First-principles data

Formula	Symmetry	Method	Remark	Energy of mixing from ReGaSi and MnGaSi in the P4/nmm structure [meV/atom]
MnReGa2Si2	Imma	DFT (LDA)	doubtful: it includes the strain energy of another functional's geometry	27.80